## Tb3WO6(BO3) (P63), (10-10) slab, O-terminated, with O and O beneath, from the bulk band edges
r2SCAN results
remark: 4f levels left out
electron affinity: 3.61 eV

## BeGeAsP (I212121), (011) surface, ending in half a plane of As over Ge, from the bulk band edges
r2SCAN results
electron affinity: 3.99 eV

## CuCo4GaS8 (F-43m), (110) slab, terminated by half a plane of S, with CuCo2GaS4 beneath, from the bulk band edges
r2SCAN results
electron affinity: 5.32 eV

## SrCaSn (Pnma), (101) slab, SrSn-terminated, with Sr beneath, from the bulk band edges
r2SCAN results
electron affinity: 2.47 eV

## BaBi2O4 (C2/m), (100) slab, Bi-terminated, with O beneath, from the bulk band edges
HSE06 results
electron affinity: 1.55 eV

## PrP3O9 (C2221), (110) surface, ending in PrO over 2 O, from the bulk band edges
HSE06 results
remark: 4f levels left out
electron affinity: 0.26 eV

## MgBeTe2 (I-42d), (110) surface, ending in Te over MgBe, from the bulk band edges
HSE06 results
electron affinity: 3.06 eV

## SrNb8O14 (Pbam), (010) slab, terminated by half a plane of O, with O beneath, from the bulk band edges
HSE06 results
electron affinity: 5.27 eV